formula, system, method, remark, result
amorphous SiO₂ with 4.1 OH per 100 Å² of surface, "reaction [C4H10O3P]* + Mo(PhEt)2 → [C4H10O3P]Mo(PhEt)* + PhEt (Mo(PhEt)2 = bis(ethylbenzene)molybdenum) at a full inhibitor layer of butylphosphonic acid (bound by BuPO3H2 + OH* → PC4H10O3* + H2O; 3.4 per nm²), less one molecule per cell,, A = 1.45 nm² per cell", HSE06-D3(BJ)//r2SCAN+rVV10, not checked against measurements; one patch of a glass that a learned potential made; the slab has a lower form, net reaction energy with reactants and products at infinite separation 2.50 eV
m-hafnium oxide, "phosphorus replacing hafnium (PHf), charge -1, P relaxed off the site, no free-carrier scattering, 1e20 defects/cm³, axes a < b < c", PBEsol (partly with r2SCAN force constants) + T-matrix and Boltzmann transport, the same calculation in r2SCAN missed its lab check on dopants that give free carriers; the defect's scattering is probably a little low; the host's anharmonic force constants fit less well than usual, "κ_ph (∥ a, 300 K) 11.1 W m⁻¹ K⁻¹; phonon thermal conductivity in the b direction at 300 K 12.6 W m⁻¹ K⁻¹; κ_lat normal to the ab plane at 300 K 9.59 W m⁻¹ K⁻¹"
reduced-density amorphous InGaZnO₄ (ρ = 4.75 g cm⁻³), "O atom (neighbours Zn at 1.90 Å (which has 4 O), Zn at 1.93 Å (4 O), In at 2.08 Å (4 O)), pristine, quenched model 3, 1 eV broadening, energies calibrated against the measured ZnO peak", r2SCAN with half a core hole, such values missed their lab check; a learned potential made the glass, O K-edge absorption onset at a cross section of 0.25 Mb 531.10 eV; center of gravity of the O K-edge absorption from 528 to 548 eV 538.53 eV; position of the 1st of 2 absorption peaks at the O K edge 536.5 eV; energy position of oxygen K-edge XANES peak 2 of 2 542.2 eV
bare (0001) face of ruthenium, "reaction [C4H7O2]* + Ru(EtCp)2 → EtCp* + [C4H7O2]Ru(EtCp)* (Ru(EtCp)2 = bis(ethylcyclopentadienyl)ruthenium) at a full inhibitor layer of butanoic acid (bound by nPrCOOH → C4H7O2* + ½ H2; 6.3 per nm²), surface cell area 1.57 nm², p = 10 Pa", transition-state theory on optB88-vdW//r2SCAN+rVV10, "not checked against measurements; a structure isn't fully relaxed; a surface atom is drawn up, over an unknown barrier; from a constrained structure, not a true saddle; its electronic state is in doubt; the final products' energy is unknown; with estimated vibrations", "log10(net TOF / s⁻¹) at 150 °C, without competing reactions -123.8; log10(net TOF / s⁻¹) at 250 °C, without competing reactions -100.5; log10(net TOF / s⁻¹) at 350 °C, without competing reactions -84.5"